Simulation summary

formula & system & functional & remark & result \\
\hline
low-density a-InGaZnO$_4$ model with ρ = 5.24 g·cm⁻³ & O atom (bonded to 2 In, 1 Ga and 1 Zn; 3.79 Å from the defect) at interstitial H (charge -1; as a hydroxyl; nearest metals Ga at 2.4 Å, Zn at 2.5 Å, Zn at 2.5 Å, In at 2.6 Å and In at 3.1 Å) & r²SCAN & not checked against measurements; a learned potential made the glass; metals trap two of the electrons, and in HSE06 such forms are almost never as stable as charge +1; includes a lasting rearrangement of the glass; without the cell's charged background, about 0.2 eV higher per unit of positive charge; with the core hole its sign may differ & O 1s XPS binding energy shift (initial-state approximation) referenced to the mean of all O sites in the defect-free film 0.04 eV; initial-state oxygen 1s core-electron binding energy minus that of the same atom without the defect -0.22 eV \\
Mo(C$_6$H$_6$)$_2$-treated amorphous Al$_2$O$_3$ (7.2 OH/nm², Mo(C$_6$H$_6$) adsorbed, C$_6$H$_6$ released) & reaction Mo(C6H6)* + H2 → Mo(H2)* + C6H6 (with the co-reactant's H-H bond parted), 1.11 nm² surface unit cell, gas-phase pressure of 10 Pa & transition-state theory on r²SCAN+rVV10 & not checked against measurements; an upper limit; its electronic state is in doubt; one patch of a glass that a learned potential made; the adsorbed product is no minimum; the precursor's own reaction is doubtful; the slab has a lower form & Arrhenius activation energy of the gaseous product's desorption step, 250 °C 0.63 eV; log10(ν$_{des}$ / s⁻¹) of the gaseous product at 250 °C 15.3; log10 k$_{des}$ (k$_{des}$ in s⁻¹) for the gaseous product at 250 °C 9.3 \\
the gas-phase reaction Cr(CO)5(OH2) → Cr(CO)4(OH2) + CO & - & a collision-limit estimate on PBE0-D3(BJ) & not checked against measurements; a structure keeps a stray imaginary mode & upper bound on log10(k∞/s⁻¹) at 200 °C 1.6; upper bound on log10(k∞/s⁻¹) at 300 °C 4.4; upper bound on log10(k∞/s⁻¹) at 400 °C 6.4 \\
Hf$_{0.5}$Zr$_{0.5}$O$_2$ in the polar orthorhombic Pca2_1 structure with Gd replacing 6.25% and Ga replacing 6.25% of the cations, charge-balanced by vacancies on 3.12% of the O sites & 0 GPa, Hf$_{14}$Zr$_{14}$Gd$_2$Ga$_2$O$_{62}$ quasirandom supercell, single configuration & HSE & not checked against measurements & orientationally averaged ε$_∞$ 4.43 \\
isolated neutral Co–Bi diatomic system & lowest-lying state found, measured from the free-atom dissociation limit & scalar-relativistic MP2 & not checked against measurements; lacks spin-orbit coupling, which matters here; less sure, as one determinant describes the pair poorly & energy relative to the separated atoms at R = 1.2 Å 78.82 eV; energy relative to the separated atoms at R = 1.3 Å 48.66 eV; energy relative to the separated atoms at R = 1.8 Å 4.507 eV; energy relative to the separated atoms at R = 2 Å 0.636 eV \\
α-cristobalite SiO$_2$(101) at a hydroxyl coverage of 4.9 nm⁻² (one OH per silanol Si) & reaction O-InMe2* + H → O-InMe(CH2)* + H2 (hydrogen abstraction by a radical; following O-H* + InMe3 → O-InMe2* + CH4; the grafted In is bonded to one O and one OH of the surface), computational cell spanning 1.63 nm^2 & r²SCAN+rVV10 & not checked against measurements & reaction energy with reactants and products at infinite separation -0.11 eV; energy change on going from infinitely separated reactants to surface-bound products, before any desorb -0.19 eV; E$_{des}$ of the gas-phase product 0.08 eV \\
uncovered (0001) face of ruthenium & C atom (bonded to 3 H and C) of intact adsorbed butanal, coverage 0.99 × 10¹⁴ cm⁻² & RPBE ΔSCF on r²SCAN+rVV10 geometries & its lab check passed, but had no case like this; the hole is probably overscreened in this small cell; a charge-transfer final state, so the main line may lie higher & binding energy of the C 1s photoemission line (zero at the Fermi level, calibrated using one measured line) 284.98 eV \\
amorphous InGaZnO_x (In/Ga/Zn molar ratio 2/2/1) & O atom (bonded to 2 In and 1 Ga at 1.88 to 2.19 Å), undefected host, quenched structure no. 6 & HSE06 on r²SCAN geometries & such values missed their lab check; a learned potential made the glass & ¹⁷O C_Q 5.04 MHz \\